Calculated properties

formula; case; method; remark; result
I-covered Cu(100) at a coverage of 3.9 I atoms/nm², starting from the clean surface; reaction I(g) → I(surface), A = 1.01 nm² per surface cell; RPBE//r²SCAN+rVV10; r2SCAN+rVV10 missed its lab check; integral reaction energy at this coverage, averaged from zero coverage -2.41 eV
fluorinated bixbyite In₂O₃(111) with 3.4 bridging F/nm², after substituting 2 F for each of 1.1 O/nm²; reaction O(surface) + 2 HF(g) → 2 F(surface) + H2O(g), A = 1.78 nm² per surface cell; r²SCAN+rVV10; not checked against measurements; "integral reaction energy at this coverage, averaged from zero coverage -1.56 eV; mean reaction energy between 0.6 nm⁻² and this coverage -1.47 eV"
rearranged configuration of F-bearing a-HfO₂ after F-for-O substitution (2.5 O nm⁻², 2 F per O); reaction O(surface) + 2 HF(g) → 2 F(surface) + H2O(g), A = 1.20 nm² per surface cell; rev-vdW-DF2//r²SCAN+rVV10; "not checked against measurements; a rebuilt layer, which a real surface needn't reach; one patch of a glass that a learned potential made; the slab may be too thin"; "integral reaction energy at this coverage, averaged from zero coverage -1.47 eV; mean reaction energy between 1.7 nm⁻² and this coverage -1.72 eV"
H-covered Al(110) at a coverage of 1.1 H atoms/nm², starting from the clean surface; reaction H(g) → H(surface), A = 0.90 nm² per surface cell; rev-vdW-DF2//r²SCAN+rVV10; r2SCAN+rVV10 missed its lab check; integral reaction energy at this coverage, averaged from zero coverage -2.36 eV
initially bare wurtzite ZnO(101̄0) after substituting 2 Br for each of 6.0 O per nm²; reaction O(surface) + Br2(g) → 2 Br(surface) + 1/2 O2(g), A = 1.34 nm² per surface cell; rev-vdW-DF2//r²SCAN+rVV10; not checked against measurements; integral reaction energy at this coverage, averaged from zero coverage -0.50 eV
S-covered Ir(111) at a coverage of 15.7 S atoms/nm², starting from the clean surface; reaction 1/2 S2(g) → S(surface), A = 0.76 nm² per surface cell; r²SCAN+rVV10; "this method missed its lab check; a rebuilt layer, which a real surface needn't reach"; "integral reaction energy at this coverage, averaged from zero coverage -1.59 eV; mean reaction energy between 11.8 nm⁻² and this coverage -0.61 eV"
monolayer MoS2, after adsorbing 2.9 Cl per nm²; reaction Cl(g) → Cl(surface), 1.40 nm² cell; r²SCAN+rVV10; "not checked against measurements; a rebuilt layer, which a real surface needn't reach; this coverage is unstable against its neighbours, or a lower structure was missed"; integral reaction energy at this coverage, averaged from zero coverage -0.87 eV
Si(111) terminated with 1 ML H (one per top Si atom) and carrying an extra 3.5 H/nm²; reaction H(g) → H(surface), A = 1.15 nm² per surface cell; HSE06//r²SCAN+rVV10; "r2SCAN+rVV10 missed its lab check on metals; a rebuilt layer, which a real surface needn't reach"; integral reaction energy at this coverage, averaged from zero coverage -1.99 eV